{"compound": "cubic U3MgK4O12", "space_group": "Im-3m", "method": "r²SCAN", "mean electron effective mass [m_e]": 45.00}
{"compound": "trigonal PuNaCl6", "space_group": "P-31m", "method": "r²SCAN+rVV10 shifted to the HSE06 gap", "computed onset above band gap [eV]": 0.16, "onset of direct absorption at 10 per μm [eV]": 2.41, "direct absorption at 589 nm [per μm]": 0.00, "efficiency of an ideal solar cell 0.5 μm thick by direct absorption [%]": 15.4}
{"compound": "La2Pd3InAl4", "space_group": "P-4m2", "method": "r²SCAN", "colour CIELAB (L*)": 79, "colour CIELAB (a*)": -3, "colour CIELAB (b*)": 5, "colour CIELAB (C*)": 6}
{"compound": "tetragonal Bi4Pt", "space_group": "I41/a", "method": "r²SCAN+rVV10", "computed band gap with spin-orbit coupling [eV]": 0.00}